Crystal; Space group; Theory; Result; expt.
Fe3TiP6O24; No. 146; r2SCAN+U; "resistivity times mean free path along worst axis 501 ×10⁻¹⁶ Ω m²; spin polarisation of current -100 %"; -
Ca2MnCr2O8·2H2O; P-1; r2SCAN+U; "hole mass (at 20° from [111]) 5.8 m_e; hole mass (at 11° from [1−1−1]) 26 m_e; hole mass (at 17° from [01−1]) 46 m_e"; -
Mn2GeSe4; Pnma; DFT-r2SCAN; "shear modulus 24.4 GPa; Young's modulus 63.1 GPa; Poisson ratio 0.29; density 5.04 g/cm³; hydrostatic bulk modulus 50.2 GPa; universal anisotropy index 0.32"; Mn2GeSe4 (orthorhombic): density = 5.062 g/cm³ (X-ray density from lattice parameters)
GaY4C2S; No. 187; DFT-r2SCAN; "nearest neighbours (Y–C) 2.50 Å; nearest neighbours (Y–S) 2.84 Å; nearest neighbours (Y–Ga) 3.26 Å"; -
Bi8Zn3La4; No. 121; r2SCAN+rVV10; "elastic constant (C11) 116 GPa; elastic constant (C12) 28.5 GPa; elastic constant (C13) 39.9 GPa; elastic constant (C33) 64.2 GPa; elastic constant (C44) 36.1 GPa; elastic constant (C66) 22.8 GPa"; -
Zr3Am4O12; No. 2; DFT-r2SCAN; "electrons per atom (filled shells, Am 6d) 1.1; band centre from the valence band top (filled shells, Am 6d) -4.83 eV; electrons per atom (filled shells, Am 5f) 6.2; band centre from the valence band top (filled shells, Am 5f) -0.73 eV; electrons per atom (filled shells, Zr 4d) 1.7; band centre from the valence band top (filled shells, Zr 4d) -5.14 eV"; -
RhMn3Te8; No. 166; r2SCAN+rVV10; "electrons per atom (filled shells, Mn 3d) 5.5; band centre from the Fermi level (filled shells, Mn 3d) -3.37 eV; electrons per atom (filled shells, Rh 4d) 8.3; band centre from the Fermi level (filled shells, Rh 4d) -2.73 eV; electrons per atom (filled shells, Te 5s) 1.9; band centre from the Fermi level (filled shells, Te 5s) -11.34 eV"; -
InZnPdRh; No. 47; DFT-r2SCAN; "interband ε2 (3 eV) 9.4; interband ε2 (5 eV) 6.7"; -
NiGeS3; No. 12; r2SCAN+rVV10; mean electron mass 0.70 m_e; -
Ca4PNSe; No. 63; r2SCAN shifted to the HSE06 gap; "refractive index at 589 nm (along a) 2.78; refractive index at 589 nm (along b) 2.63; refractive index at 589 nm (along c) 2.77"; -
MnMgO2; No. 59; DFT-HSE06; calculated least direct gap 3.97 eV; -
Rh2Ge; Fm-3m; DFT-r2SCAN; "interband ε2 (3 eV) 6.6; interband ε2 (5 eV) 8.8"; -